{"formula": "Ge5STe4", "sg": "Cm", "xc": "PET-OMat-S (machine-learned potential)", "E_f [eV per atom]": -0.12}
{"formula": "FeB-type hafnium monosilicide", "sg": "Pnma", "case": "(001) facet, slab thickness = 12.9 Å", "xc": "PBEsol", "remark": "doubtful: it includes the strain energy of another functional's geometry", "surface energy γ [J/m^2]": 2.58}